Calculated properties

SC16 gallium arsenide (Pa-3), -1.5% uniaxial strain along [111] by DFT-PBEsol → E_strain 1.561 meV/atom, tension-positive uniaxial stress -1.666 GPa
Na4Cd4P2BiSb (Pm), +1.12% shear strain between [100] and [010] by PET-MAD-S 1.6 (machine-learned potential) → E_strain 0.259 meV/atom, stress in shear 0.270 GPa
potassium hexafluoroaluminate (K3AlF6) (Fm-3m), +2% biaxial strain in the (001) plane, other dimensions held by SevenNet-l3i5 (machine-learned potential) → E_strain 3.795 meV/atom, ⟨σ_∥⟩ (tension positive) 1.734 GPa
silver dicyanamide (AgC2N3) (Pnma), +2.4% biaxial strain in the (100) plane, other dimensions held by DFT (r2SCAN) → E_strain 0.401 meV/atom, ⟨σ_∥⟩ (tension positive) 0.550 GPa
Fe2Mn (C2/m), -1.5% uniaxial strain along [010] by MEAM (force field) → E_strain 0.509 meV/atom, tension-positive uniaxial stress -0.854 GPa
CoV3 (Pm-3n), +2% biaxial strain in the (110) plane, other dimensions held by MEAM (force field) → E_strain 11.42 meV/atom, ⟨σ_∥⟩ (tension positive) 6.806 GPa
Ru2PtPdNi4 (Pmm2), +2% biaxial strain in the (010) plane, other dimensions held by PET-OMAD-S (machine-learned potential) → E_strain 15.58 meV/atom, ⟨σ_∥⟩ (tension positive) 9.668 GPa
GeSnTe2 (P4/mmm), +3% shear strain between [001] and [110] by PET-OMat-S (machine-learned potential) → E_strain 1.075 meV/atom, stress in shear 0.377 GPa
NiCo2TiSi5 (P3m1), +1.6% uniaxial strain along [11-20] by GFN1-xTB (tight binding) → E_strain 1.695 meV/atom, tension-positive uniaxial stress 2.374 GPa
LuLiCl4 (I41/a), +2.4% biaxial strain in the (100) plane, other dimensions held by DFT-PBEsol → E_strain 6.214 meV/atom, ⟨σ_∥⟩ (tension positive) 2.232 GPa
NiFe7 (Cmmm), +3.6% biaxial strain in the (001) plane, other dimensions held by EAM (force field) → E_strain 38.95 meV/atom, ⟨σ_∥⟩ (tension positive) 13.58 GPa
SnSb2O6 (C2/c), -2.4% biaxial strain in the (001) plane by DFT-PBEsol → E_strain 11.04 meV/atom, ⟨σ_∥⟩ (tension positive) -5.609 GPa